r²SCAN+D3(BJ) gives the point defect Ga_Ge (4-fold site) in Sr2MgAu4Ge3 (space group C222) (1 in every 9 substituted) a substitution energy E_sub of -0.14 eV.
DFT (LDA) predicts that the point defect Tl_In in Rb2NaInI4 (space group P2/m) (1 in every 4 substituted) (remark: doubtful: it includes the strain energy of another functional's geometry) has a substitution energy E_sub of -0.38 eV.
DFT-r2SCAN gives the point defect Ru_Ti in Pb2TiNbO6 (space group P4/mmm) (1 in every 4 substituted) a substitution energy E_sub of 5.22 eV.
r²SCAN+SOC predicts that the point defect Zn_Ge in VMo4GeSi2 (space group C2/c) (1 in every 4 substituted) (remark: doubtful: it includes the strain energy of another functional's geometry) has a substitution energy E_sub of -0.10 eV.
BEEF-vdW predicts that the point defect Te_As in In6P3As2Sb (space group P1) (1 in every 6 substituted) (remark: doubtful: it includes the strain energy of another functional's geometry) has a substitution energy E_sub of 0.21 eV.
DFT-r2SCAN predicts that the point defect Ga_Hg in Cd2HgZnTe4 (space group R3m) (1 in every 4 substituted) has a substitution energy E_sub of 0.34 eV.
vdW-DF2 predicts that the point defect Y_Sn in rock-salt tin monoselenide (space group Fm-3m) (1 in every 16 substituted) (remark: doubtful) has a substitution energy E_sub of -2.96 eV.
MACE-MPA-0 (machine-learned potential) predicts that the point defect Hg_Ga (site 2 of 3) in Ga3Al5As7Sb (space group Cm) (1 in every 6 substituted) has a substitution energy E_sub of 1.33 eV.